Computed values

Sn2CdPb2S5 (R-3m) by mBEEF (remark: doubtful) => mean electron mass 0.29 electron masses
Ca5N2SeS (Cm) by SevenNet-0+D3(BJ) (machine-learned potential) (remark: without LO-TO splitting) => top optical phonon 408 cm⁻¹